Simulation summary

When TiBi (space group P4/nmm) is calculated with r²SCAN+rVV10, the wavelength (dip in reflectance) is 520 nm and the reflectance (dip in reflectance) is 45 %.